DFT results

## wurtzite gallium mononitride, substitutional Ru impurity at the Ga site (RuGa), charge 0, spin 1/2, about Cs symmetry, nucleus: Ru with 4 N at 2.00 to 2.04 Å, part of the defect and with the most spin
PBEsol on HSE06 geometries results
remark: transition-metal guests' couplings missed their lab check; the orbital term is left out, and may be large
¹⁰¹Ru isotropic hyperfine constant: 29.8 MHz
b(¹⁰¹Ru) [A∥ = a + 2b]: 29.9 MHz

## alpha-Al2O3 (space group R-3c), Ru on Al's site, charge -2, spin 1/2, about C1 symmetry, nucleus: Ru with 6 O at 2.10 to 2.30 Å, part of the defect and with the most spin
r2SCAN on HSE06 geometries results
remark: transition-metal guests' couplings missed their lab check; this charge is never the stable one; the orbital term is left out, and may be large
¹⁰¹Ru isotropic hyperfine constant: 72.1 MHz
b(¹⁰¹Ru) [A∥ = a + 2b]: -33.8 MHz